We ran r2SCAN on AlTaO4 [No. 65] (remark: without LO-TO splitting) and found that its highest optical phonon frequency at Γ is 859 1/cm.

We ran r2SCAN+rVV10 on CuGaGe2P4 [P-42m] and found that its B0 is 93 GPa.

We ran r2SCAN+rVV10 on CaMgSn2Te4 [No. 99] and found that its shear modulus μ is 28 GPa and its Young's modulus of elasticity is 69 GPa.

We ran r2SCAN+rVV10 on SnWO4 [P-1] and found that its shear modulus μ is 26 GPa and its Young's modulus of elasticity is 65 GPa.